Simulation summary

Calculations on the dissociation of adsorbed CH3C(O)2CHC(CH3)O into adsorbed CH3C(O)2CHC(CH2)O and H on Rh(100) with harmonic transition-state theory on optB88-vdW//rev-vdW-DF2 (remark: the same calculation in rev-vdW-DF2 missed its lab check on barriers) yield a log10 of the forward rate constant in s⁻¹ at 200 °C of 10.6, a log10 of the forward rate constant in s⁻¹ at 300 °C of 10.9, a log10 of the forward rate constant in s⁻¹ at 400 °C of 11.1 and a lg(k_rev/s⁻¹) at 300 °C, site-normalised, unit coverages of 6.4. With harmonic transition-state theory on rev-vdW-DF2, we obtain for C2H2(ads) → 2 CH(ads) on Ir(100) (remark: this method missed its lab check on barriers) a log10 of the forward rate constant in s⁻¹ at 200 °C of 0.3, a log10 of the forward rate constant in s⁻¹ at 300 °C of 2.6, a log10 of the forward rate constant in s⁻¹ at 400 °C of 4.2, a lg(k_rev/s⁻¹) at 300 °C, site-normalised, unit coverages of -2.3 and a log10 of the reactive uptake coefficient per gas-surface collision at T = 300 °C of 0.0. With harmonic transition-state theory on optB88-vdW//rev-vdW-DF2, we obtain for the dissociation step AlH2(N(CH3)3)(ad) → AlH2(ad) + N(CH3)3(ad) on the Al-terminated Ni2Al3(10-11) slab (remark: the same calculation in rev-vdW-DF2 missed its lab check on barriers; only an estimate, as no saddle converged) a log10 of the forward rate constant in s⁻¹ at 200 °C of 7.5, a log10 of the forward rate constant in s⁻¹ at 300 °C of 8.7, a log10 of the forward rate constant in s⁻¹ at 400 °C of 9.5 and a lg(k_rev/s⁻¹) at 300 °C, site-normalised, unit coverages of 7.7. With harmonic transition-state theory on r²SCAN+rVV10//rev-vdW-DF2, we obtain for the reaction HCOOH* → HCO* + OH* on Ru(0001) precovered with 5.9 Cl per nm² (1.02 nm² cell) (remark: the same calculation in rev-vdW-DF2 missed its lab check on clean surfaces' barriers; the barrier may be too high, as the path starts above the reactants' lowest state) a log10 of the forward rate constant in s⁻¹ at 200 °C of 2.5, a log10 of the forward rate constant in s⁻¹ at 300 °C of 4.2, a log10 of the forward rate constant in s⁻¹ at 400 °C of 5.4 and a lg(k_rev/s⁻¹) at 300 °C, site-normalised, unit coverages of 5.4. With harmonic transition-state theory on RPBE//rev-vdW-DF2, we obtain for the reaction Cu(P(CH3)3)(acac)* + H* → Cu(P(CH3)3)* + Hacac* on Al-terminated θ-CuAl2(001) precovered with 16.4 H per nm² (1.83 nm² cell, Hacac: acetylacetone (enol), acac: acetylacetonate) (remark: the surface itself rearranges; a bond is so stretched that an adsorbate may be little more than its pieces; the layer rearranges into a higher form than its reference, and a lower one may exist; an adsorbed state may be short-lived; it may split as it lands; the barrier may be far too high, as the path may not begin at the reactant's lowest pose; may include a further rebuilding of the surface; only an estimate, as no saddle converged; may be too fast, as any rise to the separated fragments isn't counted) a lg(kf/s⁻¹) at 200 °C, site-normalised, unit coverages of -5.3, a lg(kf/s⁻¹) at 300 °C, site-normalised, unit coverages of -2.0 and a lg(kf/s⁻¹) at 400 °C, site-normalised, unit coverages of 0.4. Calculations on the reaction HfH(cyclo[CCHCHCHCH])Cl* → Hf(cyclo[CCHCHCHCH])Cl* + H* on Hf/N-terminated HfN(100) with harmonic transition-state theory on optB88-vdW//rev-vdW-DF2 (remark: the same calculation in rev-vdW-DF2 missed its lab check on barriers) yield a log10 of the forward rate constant in s⁻¹ at 200 °C of 2.3, a log10 of the forward rate constant in s⁻¹ at 300 °C of 4.2, a log10 of the forward rate constant in s⁻¹ at 400 °C of 5.6 and a lg(k_rev/s⁻¹) at 300 °C, site-normalised, unit coverages of 9.3. With harmonic transition-state theory on rev-vdW-DF2, we obtain for the TaF4–F bond-breaking step TaF5* → TaF4* + F* on Si-terminated TaSi2(10-12) with 3.9 N(CH3)2 nm⁻² preadsorbed (1.53 nm² of surface per periodic cell) (remark: this method missed its lab check on clean surfaces' barriers; the layer rearranges into a higher form than its reference, and a lower one may exist; may be too fast, as any rise to the separated fragments isn't counted) a log10 of the forward rate constant in s⁻¹ at 200 °C of -1.4, a log10 of the forward rate constant in s⁻¹ at 300 °C of 0.6, a log10 of the forward rate constant in s⁻¹ at 400 °C of 2.1 and a log10 of the reactive sticking probability at 300 °C, assuming no blocking by the layer of -12.9. Calculations on SiCl2CH3* → SiClCH3* + Cl* on the Ni/Si-terminated NiSi(010) surface (lattice parameters b < a < c) with harmonic transition-state theory on RPBE//rev-vdW-DF2 yield a log10 of the forward rate constant in s⁻¹ at 200 °C of 8.6, a log10 of the forward rate constant in s⁻¹ at 300 °C of 9.3, a log10 of the forward rate constant in s⁻¹ at 400 °C of 9.8 and a lg(k_rev/s⁻¹) at 300 °C, site-normalised, unit coverages of 4.4. With harmonic transition-state theory on optB88-vdW//rev-vdW-DF2, we obtain for (CH3)3CNH2(ads) → (CH3)3CNH(ads) + H(ads) on Mo(110) at a PhEt precoverage of 1.7 nm⁻² (1.75 nm² cell, PhEt: ethylbenzene) (remark: the same calculation in rev-vdW-DF2 missed its lab check on clean surfaces' barriers; the barrier may be too high, as the path starts above the reactants' lowest state; the layer rearranges into a higher form than its reference, and a lower one may exist; the search may have missed a lower arrangement of the layer; may be too fast, as any rise to the separated fragments isn't counted) a log10 of the forward rate constant in s⁻¹ at 200 °C of 3.7, a log10 of the forward rate constant in s⁻¹ at 300 °C of 5.3 and a log10 of the forward rate constant in s⁻¹ at 400 °C of 6.4. Calculations on CCCCC* → CCC* + C2* on the Al/Cu-terminated η2-CuAl(001) surface, indexed with b < c < a with harmonic transition-state theory on rev-vdW-DF2 (remark: this method missed its lab check on barriers; the barrier may be far too high, as the path may not begin at the reactant's lowest pose) yield a log10 of the forward rate constant in s⁻¹ at 200 °C of -5.1, a log10 of the forward rate constant in s⁻¹ at 300 °C of -2.0, a log10 of the forward rate constant in s⁻¹ at 400 °C of 0.2 and a lg(k_rev/s⁻¹) at 300 °C, site-normalised, unit coverages of 8.2. With harmonic transition-state theory on rev-vdW-DF2, we obtain for the reaction Ti(N(CH3)2)2(NH)Cl* → Ti(N(CH3)2)2(HCl)N* on N/Ti-terminated TiN(100) (remark: this method missed its lab check on barriers; probably too high; no saddle, and the path may rise further) a log10 of the forward rate constant in s⁻¹ at 200 °C of -11.8, a log10 of the forward rate constant in s⁻¹ at 300 °C of -6.9 and a log10 of the forward rate constant in s⁻¹ at 400 °C of -3.5. Calculations on the reaction Ti(cyclo[CCHCHCHCHCH])(C6H6)* → Ti(C6H6)* + cyclo[CCHCHCHCHCH]* on Si/Ti-terminated C54-TiSi2(131) (axes a < b < c) with harmonic transition-state theory on optB88-vdW//rev-vdW-DF2 (remark: the same calculation in rev-vdW-DF2 missed its lab check on barriers) yield a log10 of the forward rate constant in s⁻¹ at 200 °C of 4.3, a log10 of the forward rate constant in s⁻¹ at 300 °C of 5.8, a log10 of the forward rate constant in s⁻¹ at 400 °C of 6.8 and a lg(k_rev/s⁻¹) at 300 °C, site-normalised, unit coverages of 5.0. With harmonic transition-state theory on rev-vdW-DF2, we obtain for the reaction AlH2(Cp)* → AlH2* + (Cp)* on Al-terminated NiAl(100) (remark: this method missed its lab check on barriers; an adsorbate's ring lies on the surface, and has nearly left its metal; the barrier may be far too high, as the top wasn't joined to the reactant; no saddle, as the path falls straight to the products) a log10 of the forward rate constant in s⁻¹ at 200 °C of 8.9, a log10 of the forward rate constant in s⁻¹ at 300 °C of 9.8 and a log10 of the forward rate constant in s⁻¹ at 400 °C of 10.4. Calculations on the reaction CoCp(CO)2* → Co(CO)2* + (Cp)* on Co/Si-terminated CoSi(100) precovered with 6.4 Cl per nm² (1.56 nm² cell) with harmonic transition-state theory on rev-vdW-DF2 (remark: this method missed its lab check on clean surfaces' barriers; the surface itself rearranges; the layer rearranges into a higher form than its reference, and a lower one may exist; DFT didn't follow the whole path; may be too fast, as any rise to the separated fragments isn't counted) yield a log10 of the forward rate constant in s⁻¹ at 200 °C of -3.2, a log10 of the forward rate constant in s⁻¹ at 300 °C of -0.3 and a log10 of the forward rate constant in s⁻¹ at 400 °C of 1.7. Calculations on the reaction CH2NCH* → CHNCH* + H* on Pt(111) with harmonic transition-state theory on optB88-vdW//rev-vdW-DF2 (remark: the same calculation in rev-vdW-DF2 missed its lab check on barriers) yield a log10 of the forward rate constant in s⁻¹ at 200 °C of 6.0, a log10 of the forward rate constant in s⁻¹ at 300 °C of 7.3, a log10 of the forward rate constant in s⁻¹ at 400 °C of 8.2 and a lg(k_rev/s⁻¹) at 300 °C, site-normalised, unit coverages of 7.3. Calculations on the reaction Si2Cl6* → 2 SiCl3* on Si-terminated CoSi2(111) precovered with 1.3 iPr-amd per nm² (1.49 nm² cell, iPr-amd: N,N'-diisopropylacetamidinate) with harmonic transition-state theory on r²SCAN+rVV10//rev-vdW-DF2 (remark: the same calculation in rev-vdW-DF2 missed its lab check on clean surfaces' barriers; only an estimate, as no saddle converged; may be too fast, as any rise to the separated fragments isn't counted) yield a log10 of the forward rate constant in s⁻¹ at 200 °C of -10.1, a log10 of the forward rate constant in s⁻¹ at 300 °C of -6.1, a log10 of the forward rate constant in s⁻¹ at 400 °C of -3.2 and a log10 of the reactive sticking probability at 300 °C, assuming no blocking by the layer of -18.6. With harmonic transition-state theory on RPBE//rev-vdW-DF2, we obtain for the reaction SiH3CH3* → SiH2CH3* + H* on Si-terminated tetragonal MoSi2(112) precovered with 8.1 Cl per nm² (1.24 nm² cell) (remark: the surface itself rearranges; the layer has a lower arrangement that the search missed; the layer rearranges into a higher form than its reference, and a lower one may exist; may include a further rebuilding of the surface; the reactant is unbound in this method, so this means little) a log10 of the forward rate constant in s⁻¹ at 200 °C of -12.7, a log10 of the forward rate constant in s⁻¹ at 300 °C of -8.4 and a log10 of the forward rate constant in s⁻¹ at 400 °C of -5.3.